Calculated properties

a C vacancy near the interface of SiO2 on 4H-SiC(1-100) (interface 1, 5.6 Å deep in SiC (4H polytype), site with Si coordination number 4) was studied in HISS (remark: one site in one model; not converged with the cell's size; an unsure charge correction; the same calculation in HSE06 missed its lab check), where its effective correlation energy U (charge -1) equals -0.50 eV, its effective correlation energy U (charge -2) equals 0.28 eV and its effective correlation energy U (charge -3) equals 0.19 eV.
Within ωB97M-V//ωB97X-D3(BJ), the gas-phase dissociative electron attachment e⁻ + Mo(O)Et → MoEt + O⁻ (remark: not checked against measurements) is found to have a thermochemical threshold energy at 0 K of 4.57 eV.
Within PBEsol, the band of the skeletal bend at Ti bonded to two F and four O (mixed with the symmetric Ti-F stretch of F bonded to two Ti; motion of the slab's own bonds; 3 modes per cell) on fluorinated rutile TiO2(110), with 5.2 terminal F and 5.2 bridging F per nm² (1.1 nm² cell) (remark: such values missed their lab check in r2SCAN+rVV10; one of several forms of this termination; less sure, as it couples to atoms that were held) is found to have a harmonic wavenumber (intensity-weighted mean) of 530 cm-1.
an isolated slab with 8 metal-atom layers built from bulk P21/c Hf₀.₅Zr₀.₅O₂ in the (1̄01) orientation (alternating Hf and Zr planes, 3 O per surface per 35 Å² cell replaced by 2 F each) was studied in r2SCAN+rVV10 (remark: not checked against measurements; rough), where its energy of a triplet state above the singlet equals 4.9 eV.
an isolated Co⁰–Os⁰ atom pair (pair energy minus the sum of the isolated-atom energies, lowest state found) was studied in scalar-relativistic ωB97M-V (remark: not checked against measurements; lacks spin-orbit coupling, which matters here), where its interaction energy (1.6 Å apart) equals 5.355 eV, its interaction energy (1.8 Å apart) equals 0.777 eV and its interaction energy (2 Å apart) equals -0.731 eV.
Within r2SCAN, La substituting for Si in 3C-SiC (uncharged, spin magnetic moment 1 μB) is found to have an on-site force constant of La (softest direction) of 15.4 eV/Å², an on-site force constant of La (intermediate direction) of 15.4 eV/Å² and an on-site force constant of La (stiffest direction) of 20.4 eV/Å².
The etch step (*Ge)(*Si)Si(OH)2 + H2O(g) → (*Si)Si(OH)3 + *GeH (H2O breaking the Si-Ge back bond; once the site has reacted with 1 H2O) on Si0.5Ge0.5(100)-(2×1), with one H on each dimer atom (at the Si that starts bonded to O at 1.64, O at 1.65, Si at 2.36 and Ge at 2.40 Å, whose 2.40 Å bond breaks, 1.22 nm² cell) was studied in transition-state theory on HSE06-D3(BJ)//r2SCAN+rVV10 with a ωB97M-V cluster correction (remark: r2SCAN+rVV10 missed its lab check on barriers; one random arrangement of the alloy), where its log10 of the rate of crossing the barrier in s⁻¹ (from the gas at 1 Torr, per free site, 25 °C) equals -10.9, its log10 of the rate of crossing the barrier in s⁻¹ (from the gas at 1 Torr, per free site, 250 °C) equals -5.6, its log10 of the rate of crossing the barrier in s⁻¹ (from the gas at 1 Torr, per free site, 600 °C) equals -2.6, its log10 of the rate constant of crossing the barrier in s⁻¹ (from the adsorbed state, 25 °C) equals -7.4, its log10 of the rate constant of crossing the barrier in s⁻¹ (from the adsorbed state, 250 °C) equals 0.7 and its log10 of the rate constant of crossing the barrier in s⁻¹ (from the adsorbed state, 600 °C) equals 5.0.
Within PBE0-D3(BJ), gaseous ZnEt2(CO) is found to have a shortest Zn-C distance (centre to ligand) of 1.944 Å, a longest Zn-C distance (centre to ligand) of 3.067 Å, an intrinsic atomic orbital charge on the central Zn of 1.16 e and a Bader charge on the central Zn of 0.81 e.
BH₂OC(CH₃)(CHC(CH₃)(O))(ads) on Ru(101̄1) was studied in r2SCAN+rVV10//rev-vdW-DF2 (remark: the same calculation in rev-vdW-DF2 missed its lab check on binding energies; some starts fell apart, so it may be short-lived), where its harmonic free energy of adsorption at 10 Pa (200 °C) equals -2.12 eV, its harmonic free energy of adsorption at 10 Pa (300 °C) equals -1.82 eV and its harmonic free energy of adsorption at 10 Pa (400 °C) equals -1.52 eV.
amorphous Al₃V (a-Al₃V) (prepared by the melt-quenching technique) was studied in r2SCAN on PBEsol geometries (remark: a learned potential made the glass), where its density of states at the Fermi level equals 0.52 states/(eV atom) and its energy above the I4/mmm crystal equals 0.277 eV/atom.
an isolated Cr⁰–Os⁰ atom pair (minimum-energy electronic state among those found) was studied in scalar-relativistic r2SCAN, where its energy of the next electron configuration found above the lowest (0.3 Å apart) equals 0.05 eV, its energy of the next electron configuration found above the lowest (0.35 Å apart) equals 0.63 eV, its energy of the next electron configuration found above the lowest (0.4 Å apart) equals 0.72 eV, its energy of the next electron configuration found above the lowest (0.45 Å apart) equals 0.22 eV, its energy of the next electron configuration found above the lowest (0.5 Å apart) equals 0.37 eV and its energy of the next electron configuration found above the lowest (0.6 Å apart) equals 0.48 eV.
the gas-phase dissociative electron attachment e⁻ + SiH3(StBu) → SiH3⁻ + StBu was studied in B2GP-PLYP-D3(BJ)//ωB97X-D3(BJ) (remark: not checked against measurements), where its thermochemical threshold energy at 0 K equals 2.32 eV.
HfO₂:La (Pca2₁, 6.25% cation-site substitution, 1.56% of O sites vacant for charge balance) (no applied stress, one SQS realization with cell contents Hf₃₀La₂O₆₃) was studied in HSE06, where its mean static permittivity (at fixed strain) equals 22.0, its static permittivity along the long axis a (at fixed strain) equals 19.6, its static permittivity along b (at fixed strain) equals 23.0 and its static permittivity along the polar axis c (at fixed strain) equals 23.3.
Ti at the fcc Rh Σ5 (210)[001] symmetric tilt GB (solute on the Rh site 1.2 Å away from the interface plane, boundary area of 0.81 nm² per solute atom) was studied in r2SCAN (remark: this method missed its lab check), where its segregation energy from a substitutional site in bulk Rh (negative if bound) equals -0.05 eV.
an O vacancy holding two H in amorphous In-Ga oxide (In:Ga = 3:1) (site-averaged) was studied in DD-PBE0 (remark: a learned potential made the glass; not checked against measurements; in r2SCAN it would probably ionise first at some sites), where its lowest single-hop barrier (charge 0, H moves among the metals) equals 0.80 eV.
Within PBEsol, the band of the symmetric N-H stretch of weakly hydrogen-bonded NH2 bonded to Si (2 modes per cell) at the reacting site before the step N-H* + SiMe2(NMe2)2 → N-SiMe2(NMe2)* + HNMe2 on β-Si₃N₄(0001) with surface densities of 6.0 nm⁻² for NH₂ and 6.0 nm⁻² for NH (in-plane cell area of 1.5 nm²) (remark: not checked against measurements; rough, from few k-points) is found to have an infrared intensity (per cell, summed over both in-plane directions) of 490 km/mol.